Simulation summary

## hydroxylated α-Al2O3(0001), with 15.3 bridging OH per nm², surface O atom (bonded to 2 Al, and to Co of the adsorbate; accepting an H bond from O; 0.1 Å below the adsorbate-free surface's top heavy atom) beside the adsorbed product of the step O-H* + CoCp(CO)2 → O-Co(CO)2* + CpH, coverage 0.73 per nm²
r2SCAN on r2SCAN+rVV10 geometries results
remark: the product may have lower forms
Bader charge of O (ground state): -1.40 e
Bader charge of O (with the core hole, counting its charge): -0.85 e

## clean Mo(110) surface, C atom (bonded to 3 H and C; one of 4 alike) of intact adsorbed SiH2(NEt2)2, coverage 0.65 × 10¹⁴ cm⁻²
PBEsol ΔSCF on r2SCAN+rVV10 geometries results
remark: not checked against measurements; at best metastable, as a reacted form is lower
core-level C 1s binding-energy shift (relative to C bonded to 3 H and C in gaseous SiH2(NEt2)2, after adding the adsorbate-free surface's work function): -0.79 eV

## Pt(111), with a quarter layer of O in fcc hollows (2×2), C atom (in C5H4N; bonded to N and C, and to O of the surface) of reacted pyridine (split into C5H4N (on O and Pt) and H (on Pt)), coverage 0.94 per nm²
r2SCAN ΔSCF on r2SCAN+rVV10 geometries results
remark: its lab check passed, but had no case like this; other products may be lower
core-level C 1s binding energy (from the Fermi level, calibrated to one measured line): 286.34 eV

## Ge(100)-(2×1) surface made up of H–Ge–Ge–SH dimers with all SH groups on one side of the row, band of the symmetric C-H stretch of CH3 bonded to N (6 modes per cell) at the reacting site after the step S-H* + Hf(NMe2)4 → S-Hf(NMe2)3* + HNMe2, 1.3 nm² surface cell
rev-vdW-DF2 results
remark: not checked against measurements; the product may have lower forms
infrared intensity (per cell, field normal to the surface): 75 km/mol

## α-cristobalite SiO2(101) at a hydroxyl coverage of 4.9 nm⁻² (one OH per silanol Si), reaction O-AlEt2* + H2 → O-AlHEt* + C2H6 (co-reactant's ligand exchange; following O-H* + AlEt3 → O-AlEt2* + C2H6; the grafted Al is bonded to one O and one OH of the surface), cell area 1.63 nm²
rev-vdW-DF2//r2SCAN+rVV10 results
remark: not checked against measurements; includes a rearrangement after desorption
desorption energy of the gaseous product: -0.36 eV

## the reaction Co(Me-amd)2* → Co(CH3NC(CH2)NCH3)(Me-amd)* + H* on Si-terminated CoSi2(111) precovered with 5.4 CH3 per nm², 1.49 nm² cell, Me-amd: N,N'-dimethylacetamidinate
harmonic transition-state theory on RPBE//rev-vdW-DF2 results
remark: the surface itself rearranges; an adsorbed state may be short-lived; may be too fast, as any rise to the separated fragments isn't counted; the reactant is unbound in this method, so this means little
log10 of the forward rate constant in s⁻¹ (200 °C): -3.1
log10 of the forward rate constant in s⁻¹ (300 °C): -0.4
log10 of the forward rate constant in s⁻¹ (400 °C): 1.5

## short-circuited TiN(111)/Pca2_1-Hf0.5Zr0.5O2(001)/TiN(111) heterostructure with each electrode terminated by its N plane, ordered alloy slab spanning 8 cation planes, NaCl-structure TiN constrained to the film's in-plane lattice, one domain, abrupt interfaces, 1/2 extra oxygen per outermost cation at the top interface, P referenced to cubic fluorite and pointing away from that interface
PBEsol on r2SCAN+rVV10 geometries results
remark: not checked against measurements; an electrode reconstructed; an electrode reconstructed in the reference capacitor
shift of the top interface's electron barrier from the stoichiometric interface's: 0.40 eV

## indium gallium oxide (amorphous, 2 In per 1 Ga), In atom (with a share of the trapped electrons; neighbours O at 2.11, 2.14, 2.29, 2.37 and 2.38 Å; nearest metal In at 2.89 Å; 1.94 Å from the defect) at an O vacancy (charge 0; the missing O was bonded to 3 In; nearest metals In at 1.6 Å, In at 1.9 Å, In at 2.3 Å, In at 3.3 Å and In at 3.5 Å)
HSE06 on r2SCAN geometries results
remark: such values missed their lab check, which had only other elements; a learned potential made the glass
quadrupole coupling C_Q of ¹¹⁵In: 300 MHz
field-gradient asymmetry η: 0.61

## gallium zinc oxide (amorphous, 1 Ga per 1 Zn), O atom (bonded to 2 Ga and 2 Zn; 3.87 Å from the defect) at interstitial H (charge +1; as a hydroxyl; nearest metals Zn at 2.4 Å, Ga at 2.4 Å, Zn at 2.4 Å, Ga at 2.6 Å and Zn at 3.0 Å)
HSE06 on r2SCAN geometries results
remark: such values missed their lab check; a learned potential made the glass
quadrupole coupling C_Q of ¹⁷O: -2.48 MHz

## isolated Ir adatom on Ni(111) under 1.5% biaxial compressive strain
RPBE results
distance to the nearest Ni atom (at its lowest site): 2.34 Å
height above the clean surface's outermost atom (at its lowest site): 1.86 Å
Bader charge (at its lowest site): -0.29 e
magnitude of its Hirshfeld spin moment (at its lowest site): 1.55 μB
energy in the hcp hollow less that in the fcc hollow: 0.005 eV

## gas-phase dissociation PdCp(OH) → PdCp + OH
CCSD(T)//ωB97X-D3(BJ) results
remark: not checked against measurements; a ground state's spin is unsure; a structure keeps a stray imaginary mode
bond dissociation energy at 0 K: 2.78 eV

## HfCp(NMe2)3 adsorbed on bare TiN(111), ending in Ti, molecular adsorption, coverage 0.68 nm⁻²
rev-vdW-DF2 results
remark: the program warned about an electronic state; partly dissociated, with a bond stretched by over 18%; may include a change of the slab's magnetic state; at best metastable, as a reacted form is lower in r2SCAN+rVV10
shortest bond from adsorbate Hf to surface Ti: 2.89 Å

## clean Si(001)-(2×1) surface, reaction Al(CH3)3(g) → Al(CH3)2* + CH3* (dissociative adsorption; the two halves go to neighbouring atoms of two dimers in one row) at whichever two nearby dimer atoms give the lowest path (bare Si and bare Si), cell area 2.36 nm²
r2SCAN+rVV10 results
remark: not checked against measurements
adsorption energy before reaction (negative if bound): -0.94 eV
reaction energy (from the separated reactants to the product, at the best site found): -2.77 eV

## I* on Ru(0001) with 4.9 pre-adsorbed C2H5* per nm², supercell area of 1.02 nm²
optB88-vdW//rev-vdW-DF2 results
remark: the same calculation in rev-vdW-DF2 missed its lab check on clean surfaces; the layer has a lower arrangement that the search missed; the search may have missed a lower arrangement of the layer
adsorption energy (negative if bound): -3.42 eV
change in adsorption energy from the clean surface (positive if weaker): 0.19 eV

## substitutional Mo at the Ti site 2.8 Å below the Si/Ti-terminated C54-TiSi2(131) surface, crystal axes a, b, c in order of increasing length
rev-vdW-DF2 results
height of Mo above the clean surface's top atoms: -2.87 Å
displacement of Mo from the lattice site: 0.04 Å
distance from Mo to the nearest Si: 2.55 Å
Bader charge of Mo: 0.15 e
largest displacement of a host atom: 0.06 Å

## ordered Ga0.25Al0.75P in P-43m, fluorine on the phosphorus site, ordered compound, μi set to the pure elements
HSE results
remark: not checked against measurements
formation energy with Fermi level in mid gap: -0.96 eV
most stable charge with Fermi level in mid gap: 0.00 e
formation energy with Fermi level at valence band top (charge +2): -3.12 eV
formation energy with Fermi level at valence band top (charge 0): -0.96 eV

## 4H-SiC, cadmium on the silicon site, polytype 4H, Si h-site, defect charge +1, spin 2S = 3, no carrier-phonon scattering, N_def = 1×10²⁰ cm⁻³, orientational average
PBEsol (partly with r2SCAN force constants) + T-matrix and Boltzmann transport results
remark: the same calculation in r2SCAN missed its lab check on dopants that give free carriers; the defect's scattering is probably a little low; leaves out scattering by the defect's spin or reorientation; from a small supercell, whose images affect the defect strongly; sensitive to a small gap between the defect's levels
lattice thermal conductivity at 300 K (free paths limited by boundaries to 20 nm): 24.3 W/(m K)
lattice thermal conductivity at 300 K (free paths limited by boundaries to 100 nm): 50.5 W/(m K)
lattice thermal conductivity at 300 K (free paths limited by boundaries to 1000 nm): 80.5 W/(m K)

## the reaction Si3H8* → SiH3SiH2SiH2* + H* on Ni/Si-terminated NiSi(111) precovered with 1.9 (Cp) per nm², 1.54 nm² cell
rev-vdW-DF2 results
remark: this method missed its lab check on clean surfaces' barriers; getting through the layer probably has a higher barrier; the clean surface's cell may differ in width
energy of the transition state less that on the clean surface, both relative to the gas: 0.17 eV

## bare rutile SnO2(110), F atom (in F5Mo; bonded to Mo, and to Sn of the surface) of reacted MoF6 (split into F5Mo (on O and Sn) and F (on Sn)), coverage 0.78 per nm²
r2SCAN ΔSCF on r2SCAN+rVV10 geometries results
remark: its lab check passed, but had no case like this; other products may be lower; less sure, as electrons probably drifted into a level that the hole pulls down
core-level F 1s binding energy (from the vacuum level of the adsorbate-free surface, calibrated to one measured line): 692.04 eV

## sinoite (Si2N2O), oxygen-site vacancy paired with a silicon-site vacancy, energetically preferred configuration in each charge state
r²SCAN results
remark: not checked against measurements
lowest principal value of the elastic dipole (positive if it expands the crystal) (charge -2, Fermi level at the valence band top): 4.1 eV
middle principal value of the elastic dipole (positive if it expands the crystal) (charge -2, Fermi level at the valence band top): 11.5 eV
highest principal value of the elastic dipole (positive if it expands the crystal) (charge -2, Fermi level at the valence band top): 13.0 eV

## β-Si3N4, carbon on the silicon site paired with titanium on the silicon site, total magnetic moment 1 μB for q = +1 and 0 μB for q = 0, metastable configuration at q = 0
HSE06 + one-dimensional multiphonon theory results
remark: from an extrapolated curve; such values missed their lab check badly, and real capture can be far faster
direct multiphonon capture cross-section at 300 K (hole capture at charge 0): 8.6e-15 cm²
direct multiphonon capture cross-section at 150 K (hole capture at charge 0): 1.2e-14 cm²
direct multiphonon capture cross-section at 450 K (hole capture at charge 0): 7.2e-15 cm²
direct multiphonon capture coefficient at 300 K (hole capture at charge 0): 9.9e-08 cm³/s
activation energy of the capture cross-section near 300 K (hole capture at charge 0): -0.01 eV

## hydroxylated monoclinic HfO2(001), with 7.6 bridging OH per nm², Cl atom (in Cl5Si2; bonded to Si; Cl-Si 2.04 Å; one of 2 alike) of the adsorbed product of the step O-H* + Si2Cl6 → O-Si(SiCl3)Cl2* + HCl (SiCl3 = trichlorosilyl), coverage 0.95 per nm²
PBEsol ΔSCF on r2SCAN+rVV10 geometries results
remark: its lab check passed, but had no case like this; the product may have lower forms
core-level Cl 2p3/2 binding energy (from the vacuum level of the adsorbate-free surface, calibrated to one measured line): 204.54 eV

## aqueous cleavage of the Si-O bond of Si(OH)3-OPO(OH)2 (a cluster model of phosphosilicate glass) by HF2⁻ with NH4⁺, 3 additional explicit water molecules, 1 M preassociated etchant, associative pathway
r2SCAN-D4/SMD//B3LYP-D4 results
remark: this method missed its lab check; the change with temperature is unreliable
log10 of the Eyring rate per bond in s⁻¹ (80 °C, 1 mol/L of preassociated etchant): 7.9

## InGaZnO4 in P2/m, oxygen self-interstitial paired with the oxygen self-interstitial, ordered cations, spin moment of 1 μB in the -1 charge state and 0 μB in the -2 charge state
DD-r2SCAN results
remark: one charge is never the lowest (negative U); the pair isn't bound at some charges; from an extrapolated curve; such barriers missed their lab check, and real ones can be far lower
classical capture barrier from the configuration-coordinate curves (hole capture at charge -2): 0.55 eV

## clean (101) face of TiO2 in the anatase structure, C atom (bonded to H, O and 2 C) of intact adsorbed AlMe2(OiPr), coverage 0.86 × 10¹⁴ cm⁻²
PBEsol ΔSCF on r2SCAN+rVV10 geometries results
remark: not checked against measurements
core-level C 1s binding-energy shift (relative to C bonded to H, O and 2 C in gaseous AlMe2(OiPr)): -0.39 eV

## W(110), with half a layer of O in threefold hollows (2×1), recoil ejection of WO from the surface, kick along the outward normal to the group WO as a whole with ligands that it shared with its neighbours, which has 10 W-W and 2 O-W bonds to the surface and whose W lies 1.20 Å below the highest atom, 1.13 nm² cell at 0 K, one trajectory after a recoil of 10.74 eV, the departing fragment being the kicked atoms with any ligands that hung on them, less any that have broken away
r2SCAN molecular dynamics results
greatest force pulling the departing fragment back: 4.87 eV/Å
rise of the departing fragment at the greatest force: 0.52 Å

## wurtzite AlN in P63mc, K on Al's site, net spin 0 μB at charge 0 and 1 μB at charge -1
DD-r2SCAN results
remark: the spin is unsure; may be a broken-symmetry spin state
mass-weighted displacement ΔQ between the charge states (0/-1): 1.88 amu^½ Å
largest displacement of an atom between the charge states (0/-1): 0.20 Å

## amorphous 1:1:2 indium-gallium-zinc oxide, Ga atom (bonded to 4 O; 3.84 Å from the defect) at interstitial H (charge -1; as a hydroxyl; nearest metals Zn at 2.5 Å, Zn at 2.6 Å, Ga at 2.7 Å, In at 2.9 Å and Zn at 3.0 Å)
r²SCAN results
remark: not checked against measurements; a learned potential made the glass; metals trap two of the electrons, and in HSE06 such forms are almost never as stable as charge +1; includes a lasting rearrangement of the glass; without the cell's charged background, about 0.2 eV higher per unit of positive charge; with the core hole its sign may differ
initial-state Ga 1s binding-energy shift (relative to its element's mean in the defect-free film): 0.08 eV
initial-state Ga 1s binding-energy shift (relative to the same atom without the defect): -0.05 eV

## Sb-doped 2H-MoS2 (P63/mmc) with 1% of S sites substituted (3.7×10²⁰ cm⁻³), bulk layered structure, periodically repeated neutral impurities, r2SCAN+rVV10 lattice of the pure host, spin-orbit coupling not included
LAK on r2SCAN+rVV10 geometries results
remark: not checked against measurements
Fermi level below the valence band edge: 0.221 eV
Fermi level below the conduction band edge: 1.259 eV

## monoclinic ZrO2 in P2_1/c, magnesium on the zirconium site paired with niobium on the zirconium site, defect charge of -1
r²SCAN results
remark: such values missed their lab check
initial-state O 1s binding-energy shift from the perfect crystal (one atom 2.9 Å from the defect's centre, the highest in value of 3 sorts there): -0.45 eV
initial-state O 1s binding-energy shift from the perfect crystal (one atom 3.0 Å from the defect's centre): -0.03 eV
initial-state O 1s binding-energy shift from the perfect crystal (one atom 3.2 Å from the defect's centre): 0.17 eV
initial-state O 1s binding-energy shift from the perfect crystal (one atom 3.6 Å from the defect's centre): 0.15 eV
initial-state O 1s binding-energy shift from the perfect crystal (one atom 3.9 Å from the defect's centre): -0.65 eV
initial-state O 1s binding-energy shift from the perfect crystal (one atom 4.1 Å from the defect's centre, the lower in value of 2 sorts there): -0.65 eV

## amorphous In-Ga oxide (In:Ga = 1:1), In atom (with a share of the trapped electrons; neighbours O at 2.20, 2.27, 2.37 and 2.40 Å; nearest metal Ga at 3.19 Å; 1.95 Å from the defect) at an O vacancy (charge 0; the missing O was bonded to 2 In and 2 Ga; nearest metals In at 2.0 Å, Ga at 2.0 Å, Ga at 2.4 Å, In at 2.9 Å and In at 3.4 Å)
LAK ΔSCF on r2SCAN geometries results
remark: not checked against measurements; a learned potential made the glass
core-level In 3d binding-energy shift (relative to its element's mean in the defect-free film): -0.50 eV

## Ru2Al3 in I4/mmm, Os2Al3-type crystal, [110] tensile test, cell otherwise free to relax
r²SCAN results
stiffness of the softest long-wavelength acoustic wave (at 7.5% tensile strain): 40.7 GPa